Crystal & Theory & Remark & Result \\
\hline
amorphous Si-La-O-N (cation ratio Si:La = 61:39, N/(N+O) = 0.17) & r²SCAN+rVV10 & a learned potential made the glass & density ρ 4.32 g/cm^3 \\
melt-quenched amorphous Sn0.76Mg0.19Ga0.05O1.785 & r²SCAN+rVV10 & a learned potential made the glass; this method failed its lab check; its conductivities tend to be low & vibrational thermal conductivity at 100 K in the Allen–Feldman model 0.438 W/(m·K); vibrational thermal conductivity at 150 K in the Allen–Feldman model 0.594 W/(m·K); vibrational thermal conductivity at 200 K in the Allen–Feldman model 0.704 W/(m·K); vibrational thermal conductivity at 250 K in the Allen–Feldman model 0.781 W/(m·K); vibrational thermal conductivity at 400 K in the Allen–Feldman model 0.902 W/(m·K); vibrational thermal conductivity at 500 K in the Allen–Feldman model 0.939 W/(m·K) \\